compound; space group; system; functional; theoretical E_g [eV]
Au7Pd; Cmmm, orthorhombic; -3% [100] uniaxial strain; WC; 0.00